[HSE12] orthorhombic Ag2ZnSiS2Se2 (Fmm2): calculated band-gap energy = 1.9 eV